(01-12)-oriented OsMg2Sc3 surface [P-3m1] / r²SCAN / surface energy per unit area: 1.2 J/m2